Computed values

DFT (PBEsol) predicts that RbNaAg2Se2Te4 (C2) (remark: doubtful: the cell and its end members may not have kept one structure) has an energy of mixing from RbAgSeTe2 and NaAgSeTe2 in the C2/c structure of 9.338 meV/atom.